## HfZrSeS3, sheet
DFT-PBE results
remark: doubtful: it includes the strain energy of another functional's geometry
energy of mixing from HfZrSe4 and HfZrS4 as such sheets: 1.725 meV/atom